Simulation summary

| compound | system | functional | remark | ground-state Bader charge of Mo [e] | Mo Bader charge (core-hole state, incl. hole charge) [e] |
|---|---|---|---|---|---|
| uncovered (110) face of molybdenum | surface Mo atom (bonded to 10 Mo, and to C of the adsorbate; level with the adsorbate-free surface's top heavy atom; one of 2 alike) beside the adsorbed product of the step OMe* → O* + CH3* (earlier: OMe is adsorbed alone), adsorbed at an areal density of 0.89/nm² | r2SCAN on r2SCAN+rVV10 geometries | the product may have lower forms | 0.11 | -0.32 |